Sn8PdPt (C222), +2% uniaxial strain along [100], other dimensions held by PBE → electronic DOS in a window of about ±0.2 eV centered on the Fermi energy 0.355 states/eV per atom, E_strained − E_unstrained 3.086 meV/atom, σ_uniaxial (tensile > 0) 1.999 GPa
ordered Hf0.25Zr0.75O2 (I-42m), at 12 GPa by r²SCAN → directionally averaged hole effective mass (harmonic mean) 1.126 m₀
AuNaCl2 (P4/mmm) by LDA → cell volume per atom 20.0 Å^3/atom
STO (P4mm), at 5 GPa by PBEsol (remark: doubtful) → wavenumber of the lowest-lying optical phonon at the Brillouin zone centre (negative if imaginary) 70.90 cm-1